First-principles data

Compound	Symmetry	Case	Theory	Remark	Result
rhombohedral BaO$_{3}$Ti	-	Lu-on-Ba substitution, 1/9 substitution	r2SCAN meta-GGA	doubtful: the result may have an error that comes from the set-up or the analysis	average distance from the dopant site to its 12 nearest neighbors 2.738 Å
In$_{2}$TaTi$_{3}$(110) surface	P4/mmm	9.3 Å thick layer	HSE06 hybrid DFT	-	workfunction 4.60 eV
In$_{3}$N$_{8}$Sc$_{2}$Y$_{3}$	C2/m	neutral Y vacancy defect (site 1 of 2), 32-atom cell, chemical potentials of the pure elements	DFT (PBEsol)	doubtful	E$_{form}$ 8.92 eV
MoPt$_{8}$W$_{3}$	C2/m	-	r2SCAN meta-GGA	-	DOS within ~0.4 eV of E$_{F}$ 0.514 states/eV per atom; enthalpy of mixing ΔH$_{mix}$ from the Immm end members WPt$_{2}$ and MoPt$_{2}$ -0.862 meV per atom